First-principles data

GGA-PBEsol predicts that zinc metasilicate (No. 155) (remark: doubtful) has a hole eff. mass (directional harmonic avg.) of 1.278 mₑ. GGA-PBEsol predicts that TaRu₅Al₄ (No. 123) has a room-temperature resistivity of 13.0 micro-ohm cm. r²SCAN gives Al₃GaP₂As₂ (No. 38) a volume per atom of 21.6 Å3/atom. rVV10 predicts that ordered GaTe₀.₇₅Se₀.₂₅ (No. 156) (remark: without LO-TO splitting) has a highest-frequency Γ mode without LO–TO splitting of 270 cm-1. r²SCAN predicts that InAlAsSb (No. 25) (at 1 GPa) has a maximum distance from Al to its first-shell neighbors of 2.641 angstrom and a (V − V0)/V0 of -1.678 %. AM05 predicts that GaAlP2 (I-42d) has a volume per atom of 20.3 Å3/atom. HSE06+D3 predicts that CaAgTeCl (R-3m) has a theoretical density of 4.904 g/cc, a mean distance to the closest neighbouring atom of 2.835 angstrom, a lattice constant a of 4.551 angstrom, a lattice parameter c of 35.23 angstrom and an avg. NN distance at the Te site (7 neighbors) of 3.007 angstrom. HSE gives Pb₂SnBr₆ (No. 166) (at 4 GPa) a computed minimum direct band gap of 2.637 eV. r2SCAN+rVV10 predicts that Ti₆O (No. 162) (+3.6% uniaxial strain along [0001], other dimensions held) has a computed bandgap energy of 0.00 eV. GGA-PBEsol gives GaInS2 (R3m) (remark: doubtful: it relaxed to a cell whose proportions differ from the given one's by over 8%) a frequency of the lowest Γ-point optical mode (negative values denote imaginary frequencies) of 44.37 cm-1. r²SCAN predicts that Nb2CrMn (Fm-3m) (-1% uniaxial strain along [001]) has a frequency of the lowest Γ-point optical mode (negative values denote imaginary frequencies) of 234.9 cm-1. rigid-ion Morse (force field) gives SrMg₂Ti₂O₇ (No. 44) (-2% uniaxial strain along [100]) (remark: doubtful) a volume per atom of 11.2 Å3/atom.